At the r2SCAN level, H|Si5|Br at +0.5% strain with 20×10¹² electrons per cm² shows a Stark shift ΔEg of -139 meV and a capacitance equivalent thickness of 1.74 nm.
According to r2SCAN+rVV10, CsGa4Ir2Pt2(001) (No. 123) (another cut) has a γ_surf of 0.68 J/m².
At the r2SCAN+rVV10 level, B3Cd2Ir4 (No. 164) shows a ρ of 13.81 g/cm3, a decomposition energy ΔEd (compound minus competing phases) of 174 meV per atom, a cohesive energy per atom of 5.84 eV/atom and a Fermi-level density of states of 0.58 per eV per atom.
According to r2SCAN, EuMg2 (No. 194) has a ρ of 3.81 g/cm3, a decomposition energy ΔEd (compound minus competing phases) of -28 meV per atom, a cohesive energy per atom of 1.99 eV/atom and a Fermi-level density of states of 0.75 per eV per atom.